Calculated properties

| compound | case | method | remark | result |
|---|---|---|---|---|
| amorphous HfO2 with 6.7 OH per nm² | reaction O-H* + Hf(NMe2)4 → O-Hf(NMe2)3* + HNMe2 (Hf(NMe2)4 = tetrakis(dimethylamido)hafnium) at a full inhibitor layer of imidazole (bound by imidazole + OH* → C3H3N2* + H2O; 3.3 per nm²), 1.19 nm² cell | rev-vdW-DF2//r2SCAN+rVV10 | not checked against measurements; one patch of a glass that a learned potential made | ETS relative to the separated reactants -1.01 eV; ΔE‡ shift of the TS level by the inhibitor (inhibited − uninhibited, best site on each) 0.66 eV; reaction energy with the products still adsorbed, referenced to the separated reactants -1.49 eV; overall reaction energy, separated reactants to separated products -1.78 eV |
| bare TiN(100) surface | Mo(CO)6 adsorbed on a full inhibitor layer of 1,3-dimethylimidazol-2-ylidene (bound by IMe → C5H7N2* + ½ H2; 3.4 per nm²), less one molecule per cell,, 1.78 nm² cell | transition-state theory on rev-vdW-DF2//r2SCAN+rVV10 | not checked against measurements; with estimated vibrations | Arrhenius activation energy of molecular desorption at 250 °C 0.75 eV; log10 of the molecular desorption rate constant in s⁻¹ at 150 °C 10.0; log10 of the molecular desorption rate constant in s⁻¹ at 250 °C 11.7; log10 of the molecular desorption rate constant in s⁻¹ at 350 °C 12.8 |